Calculated properties

Within RPBE, the asymmetric Σ17 61.9° (1 -5 5)/(-7 -1 1) GB in fluorite-type CoSi2 with interstitial O (site ranked 41 of 77 from the most stable by a learned potential, 0.99 solute atoms per nm²) (remark: not checked against measurements; may depend on the cell's size) is found to have a segregation energy with the solute's ground-state site in bulk CoSi2 taken as zero (negative when bound) of 0.16 eV.